Within r²SCAN+rVV10, a vacuum-separated Hf₀.₅Zr₀.₅O₂ (100) slab containing 6 cation planes and constructed from the nonpolar orthorhombic structure (space group Pbcn) (hkl relative to a 4.9 Å × 5.7 Å × 5.2 Å cell, alternating Hf and Zr cation planes, unpassivated) (remark: not checked against measurements) is found to have a d_1,2 (cation layers numbered from the surface, mean of both surfaces) of 2.451 angstrom, a d_2,3 (cation layers numbered from the surface, mean of both surfaces) of 2.484 angstrom and a d_3,4 (cation layers numbered from the surface, mean of both surfaces) of 2.470 angstrom.
thermal ALD of RhAl on Al/Rh-terminated RhAl(110) from Rh(C2H4)2Cp, then Al(C2H5)3 (doses: 10 Pa for 2 s then 100 Pa for 10 s, with 5 s purges) was studied in a mean-field microkinetic model on r²SCAN+rVV10//rev-vdW-DF2 (worse than guessing on published processes) (remark: this model missed its lab check; the model has no sink for the precursor's carbon, so any that stays limits growth; no growth of RhAl, with solid C favoured; that may be false, as this functional puts deposition too far uphill; not yet steady), where its net Al gain per ALD cycle at a substrate temperature of 100 °C equals 0.00 atoms/nm², its net Rh gain per ALD cycle at a substrate temperature of 100 °C equals 0.00 atoms/nm², its net Al gain per ALD cycle at a substrate temperature of 200 °C equals 0.00 atoms/nm² and its net Rh gain per ALD cycle at a substrate temperature of 200 °C equals 0.00 atoms/nm².
The band of the C-H stretch of CH3 bonded to N (the lower in wavenumber of 2 such; 2 modes per cell) at the reacting site after the step N-H* + SiMe2(NMe2)2 → N-SiMe2(NMe2)* + HNMe2 on (0001) face of beta-Si₃N₄ carrying 6.0 NH₂ sites and 6.0 NH sites per nm² (in-plane cell area of 1.5 nm²) was studied in r²SCAN+rVV10 (remark: such values missed their lab check in r2SCAN+rVV10; the product may have lower forms), where its intensity-weighted harmonic frequency ΣI_iω_i/ΣI_i equals 2925 1/cm, its anharmonic wavenumber ν̃_anh (Morse approximation) equals 2791 1/cm and its harmonic frequency with H replaced by D equals 2109 1/cm.
Within rev-vdW-DF2//r²SCAN+rVV10, adsorption of HCl on GaAs(100)-(2×2) with As–As dimers, each bonded to one H (associative (non-dissociative) adsorption at 0.78 nm⁻²) (remark: not checked against measurements) is found to have an adsorption energy (negative if bound) of -0.28 eV.
Within r²SCAN-D4//ωB97X-D3(BJ), the gas-phase reaction WF6 + Si(OH)(NH2)3 → W(OSi(NH2)3)F5 + HF (second reactant: a molecular model of a silanol on nitride; surface modeled: silicon nitride) (remark: not checked against measurements) is found to have a ΔH_rxn at 298 K of -23.9 kJ mol⁻¹.
Within r2SCAN, an In atom (with a share of the trapped electrons; neighbours O at 2.16, 2.23, 2.33 and 2.55 Å; nearest metal In at 3.20 Å; 3.32 Å from the defect) at interstitial H (charge -1; as a hydroxyl; nearest metals In at 2.5 Å, In at 2.8 Å, In at 2.8 Å, Ga at 2.8 Å and Zn at 2.9 Å) in amorphous In-Ga-Zn-O (In:Ga:Zn = 10:1:1) (remark: such values missed their lab check, which had only other elements; a learned potential made the glass; it may ionize in a larger cell; metals trap two of the electrons, and in HSE06 such forms are almost never as stable as charge +1; includes a lasting rearrangement of the glass) is found to have a C_Q(¹¹⁵In) of -289 MHz and a quadrupolar asymmetry parameter η_Q of 0.53.
the EI fragmentation InF(NH₂)₂ + e⁻ → [NH₂]⁺ + InF(NH₂) + 2e⁻ (gas phase) was studied in ωB97M-V//ωB97X-D3(BJ) (remark: not checked against measurements), where its thermochemical threshold at 0 K equals 14.11 eV.
Within HSE06 on r²SCAN geometries, a Ga atom (neighbours O at 1.82, 1.85 and 1.88 Å; H at 1.62 Å; nearest metal Zn at 2.96 Å; 1.62 Å from the defect) at an O vacancy holding two H (charge +2; as one H on metal and a hydroxyl; the missing O was bonded to 2 In, 1 Ga and 1 Zn; nearest metals Zn at 2.0 Å, Ga at 2.1 Å, In at 2.6 Å, In at 2.7 Å and Ga at 3.3 Å) in amorphous InGaZnO4 of low density (4.75 g/cm³) (remark: such values missed their lab check; a learned potential made the glass) is found to have a ⁷¹Ga quadrupolar coupling constant C_Q of 15.4 MHz and a quadrupolar asymmetry parameter η_Q of 0.62.